{"formula": "Sr2CaSn8", "sg": "#12", "xc": "DFT-r2SCAN", "E_f [eV per atom]": -0.36}
{"formula": "Zr2AuN", "sg": "#63", "xc": "DFT-r2SCAN", "E_f [eV per atom]": -1.32}